DD-PBE0 run on V_O + 2H defect complex in low-density amorphous InGaZnO₄ (4.75 g cm⁻³), site mean, EF set to the CBM, μ values = ½E(O₂) and ½E(H₂) (remark: a learned potential made the glass; not checked against measurements) finished: energy of formation for charge state +2 = 4.51 eV, energy of formation for charge state 0 = 3.61 eV
RPBE ΔSCF on r²SCAN+rVV10 geometries run on bare Mo(110), surface Mo atom (bonded to 10 Mo, and to O and C of the adsorbate; 0.1 Å above the adsorbate-free surface's top heavy atom; one of 3 alike) beside intact adsorbed W(CO)6, coverage 0.89 per nm² (remark: its lab check passed, but had no case like this; partly dissociated, with a bond stretched by over 18%) finished: Fermi-referenced Mo 3d5/2 XPS binding energy calibrated to a single measured peak = 227.96 eV, Mo 3d5/2 binding energy shift relative to the substrate peak = 0.06 eV
RPBE run on a 2-atom Rh cluster on Cu(100), lowest form found, unreacted with the surface (remark: the same calculation in r2SCAN+rVV10 missed its lab check) finished: energy released per atom when isolated adatoms aggregate into the cluster (positive if exothermic) = 0.26 eV, E_detach (one atom to an isolated adatom) = 0.53 eV, energy per metal atom referenced to the bulk phase of the metal = 1.18 eV, E_bind per atom, free-atom reference (positive = stable) = 3.81 eV
DFT (PBEsol) run on Si(100)-(2×1) surface made up of H–Si–Si–OH dimers with all OH groups on one side of the row, band of the O-H stretch of OH bonded to Si (2 modes per cell) at the reacting site before the step O-H* + Hf(NEtMe)4 → O-Hf(NEtMe)3* + HNEtMe, 1.2 nm² surface cell (remark: not checked against measurements) finished: infrared intensity per cell for polarization perpendicular to the surface = 36 km/mol
r²SCAN+rVV10 run on low-cristobalite SiO₂(101) surface with 4.9 F per 100 Å², etch step (*O)3SiF + COF2(g) → (*O)2SiF2 + *OCOF (COF2 breaking the Si-O back bond), cell area 1.63 nm² (remark: charges from the smooth valence density) finished: total Bader charge of the gas-derived atoms at the transition state = -0.25 e, total QTAIM charge of the gas-derived atoms with the reaction products adsorbed = -0.26 e
DFT (r2SCAN) run on Ru (P6₃/mmc), slip by 1/3[-12-10] on (10-11) (remark: not checked against measurements) finished: unstable stacking energy, atoms relaxed laterally as well as along the fault normal = 1529 mJ/m², fraction of the full slip at which the generalized stacking fault energy peaks, also relaxed laterally = 0.54
RPBE//PBE0-D3(BJ) run on gas-phase reaction TaF5 → TaF4 + F finished: molar reaction enthalpy at 298 K = 560.5 kJ mol⁻¹
r²SCAN+rVV10 run on m-HfO₂(-111), initially bare, θ(HF) = 0.8 nm⁻², 1.31 nm² supercell (remark: a rebuilt layer, which a real surface needn't reach; from a provisional projection) finished: initial mean ICOHP of intact Hf–O backbonds, surface Hf later bonded to 1 added F = -4.30 eV, average Hf-O back-bond ICOHP after surface modification (unbroken bonds, surface Hf with 1 added F) = -4.34 eV
ωB97M-V//ωB97X-D3(BJ) run on gaseous AsS2, name: arsenic disulfide finished: S-centred 3p character of the orbital holding the additional electron in the structurally relaxed anion = 86 %, As-centred 4p character of the orbital holding the additional electron in the structurally relaxed anion = 7 %, As-centred 4s character of the orbital holding the additional electron in the structurally relaxed anion = 5 %, RMS radius of the excess-electron orbital in the relaxed anion = 1.9 Å
DD-r²SCAN run on 4H-SiC (P6₃mc), Coᵢ center, M_tot = 2 μ_B at q = +1, M_tot = 1 μ_B at q = 0, metastable state at q = 0 (remark: one charge is never the lowest (negative U)) finished: ε(+1/0) − Ev = 2.66 eV, Ec − ε(+1/0) = 0.85 eV
DFT (PBEsol) run on Cl in place of O in a stack of (010) monoclinic HfO₂ between (111) Pt electrodes, at interface 1, 2.1 Å away from the last atomic plane of the electrode, bonded to 2×Hf and 1×Pt, 9.4×10¹³ cm⁻² (remark: one site in one model) finished: number of electrons transferred from the defect to the electrode (Bader) = 0.34, Bader charge on Cl = -0.58 e
hybrid DFT (HSE06) run on theta-Al₂O₃, V_O–V_Al pair, minimum-energy configuration at every charge state (remark: not checked against measurements) finished: Ω_rel at q = 0 = -3.3 Å³
rev-vdW-DF2 run on adsorbed B atom on Si-terminated t-WSi₂(112) (remark: this method missed its lab check; an adsorbed atom has sunk below the surface) finished: E_form using BH₃ gas and H₂ gas as references = -0.48 eV